InAl3As3Sb in P3m1, No. 156, neutral As-on-In antisite defect, periodic cell with 32 atoms by evGW0@PBEsol -> computed largest gap near EF 0.723 eV, computed gap between the highest occupied and lowest unoccupied levels 0.723 eV
Ba3Ge4 in Immm, No. 71 by HSE06 (remark: doubtful: it includes the strain energy of another functional's geometry) -> formation energy from the elements -0.58 eV atom⁻¹
CrS2 in R3m, sheet, 2 layers by LAK -> computed minimum direct band gap 0.935 eV
LiRhSe2(10-10) surface in P-3m1, No. 164, 6.5-Å-thick slab by PBEsol -> surface energy 0.82 J/m²
CoSi4 in P3121, No. 152, substitutional Ge impurity at the Si site (site 2 of 3), 1-in-24 replacement by r²SCAN -> ΔE_sub 0.25 eV
Sc4RhPd2Ga(10-10) surface in R-3m, No. 166, 6.7-Å-thick slab by r²SCAN+SOC -> computed band gap 0.00 eV
La4Zn4AlIn3 in Pm by r²SCAN -> atomic volume 24.9 A^3/atom
Ru3Rh2Co5 in P3m1, No. 156, substitutional Au impurity at the Co site (site 3 of 5), x_Au = 20% by PBEsol (remark: doubtful: two programs disagree under PBEsol) -> density of states N(E) averaged over approximately EF ± 0.4 eV 1.200 states/eV per atom, total spin magnetic moment of the cell 5.465 μ_B
cobalt phosphosulfide in Pmn21, No. 31 by PBEsol+DMFT -> highest long-lived on-site d-electron moment in the paramagnetic (PM) phase 0.042 μ_B, highest instantaneous on-site magnetic moment of the d electrons 1.306 μ_B
LaCuGa in P31m, Pt substituting for Cu (next to 3 Ga and 6 La), 1 in 18 by r²SCAN -> ΔE_sub -2.13 eV
Sc3ZrSn2 in P-4m2, No. 115, neutral vacant Zr site, periodic cell with 24 atoms by r²SCAN+SOC (remark: doubtful: the average over energy may be far from the value at the Fermi level itself, and can even change the other way) -> density of states N(E) averaged over approximately EF ± 0.4 eV 0.869 states/eV per atom
Ti2Pd2Sn(0001) surface in R-3m, No. 166, 4.7-Å-thick slab by r²SCAN+SOC -> density of states N(E) averaged over approximately EF ± 0.2 eV 0.587 states/eV per atom, maximum atom-resolved spin moment 0.594 μ_B, maximum on-site orbital magnetic moment (absolute value) 0.016 μ_B
Cu2InSeS2 in Cc, As substituting for Se, 1 in 6 by PBEsol -> ΔE_sub 1.02 eV
Ti13Nb3 in Amm2, No. 38, substitutional Mo impurity at the Ti site (site 1 of 7), 1-in-26 replacement by r²SCAN+SOC -> density of states N(E) averaged over approximately EF ± 0.4 eV 1.377 states/eV per atom
Zr2Rh2Ag(1 0 0) surface in P4/mbm, No. 127, 3.7-Å-thick slab by r²SCAN+SOC -> computed band gap 0.00 eV
Li2UMo2O10 in P-1, No. 2, substitutional F impurity at the O site (site 4 of 5), x_F = 10% by PBEsol+U -> total spin magnetic moment of the cell 1 μ_B, maximum atom-resolved spin moment 0.707 μ_B
Y3Au2Ag3(10-10) surface in P-62m, No. 189, 19.1-Å-thick slab by r²SCAN+SOC -> work function Φ 3.44 eV
Hg2Zn2S3Te in P3m1 by MACE-MPA-0 (machine-learned potential) -> bulk elastic modulus 45 GPa
Rh3Ni in Pm-3m, (111) surface, 6.4 Å film by HSE06 -> density of states N(E) averaged over approximately EF ± 0.2 eV 0.606 states/eV per atom, spin polarization P close to the Fermi level -10.49 %, maximum atom-resolved spin moment 1.383 μ_B
In5Ga2AsSb6 in P1, No. 1, neutral As-on-Ga antisite defect (next to 4 Sb), pure-element reservoirs, 28-atom supercell by PBEsol -> formation energy E_f 1.31 eV
Pd5AuIn6 in P2/m, (001) surface, 7.0 Å film by r²SCAN (remark: doubtful) -> density of states N(E) averaged over approximately EF ± 0.2 eV 0.484 states/eV per atom
ZnCdSn6Te8 in I4/mmm, No. 139 by PET-MAD-S 1.6 (machine-learned potential) -> Hill shear modulus 21.15 GPa, modulus of elasticity (Hill average) 53.88 GPa, maximum zone-centre vibrational frequency of the computational cell 123.8 cm⁻¹, Poisson's ratio (Voigt–Reuss–Hill average) 0.274, vL (polycrystal) 3.250 km s⁻¹, polycrystalline transverse sound velocity 1.814 km s⁻¹
Sc5CSe4 in I4/m, neutral Sc interstitial, 30-atom cell, from the pure elements by AM05 (remark: doubtful: it includes the strain energy of another functional's geometry) -> formation energy E_f 3.15 eV
Pd2AuAgSn4 in P-3m1 by r²SCAN+SOC -> density of states N(E) averaged over approximately EF ± 0.4 eV 0.385 states/eV per atom
TaNbC in P3m1, No. 156 by HSE06 -> formation energy from the elements -0.73 eV atom⁻¹
La2InGa(1 1 0) surface in Fm-3m, No. 225, 8.1-Å-thick slab by r²SCAN -> density of states N(E) averaged over approximately EF ± 0.2 eV 1.155 states/eV per atom
In5AsSb4 in R-3m, (11-20) surface, 4.2 Å film by PBEsol -> work function Φ 4.52 eV
CrCo5Al4 in P4/mmm, (101) surface, 11.1 Å film by PBEsol -> density of states N(E) averaged over approximately EF ± 0.2 eV 0.729 states/eV per atom, spin polarization P close to the Fermi level 32.54 %, maximum atom-resolved spin moment 1.456 μ_B
Rh2NiAl in P4/mmm by PBEsol -> unit cell dimension a 4.074 Å, c lattice constant 3.027 Å
Li2NiCuO4 in P2/m, No. 10 by r²SCAN -> density of states N(E) averaged over approximately EF ± 0.4 eV 0.162 states/eV per atom
V4AlSe8 in F-43m by r²SCAN -> density of states N(E) averaged over approximately EF ± 0.4 eV 0.393 states/eV per atom, spin polarization P close to the Fermi level 17.83 %, maximum atom-resolved spin moment 1.358 μ_B
U4Re7Si6 in Im-3m, No. 229, neutral vacant Si site, pure-element reservoirs, 34-atom supercell by PBEsol -> formation energy E_f 3.98 eV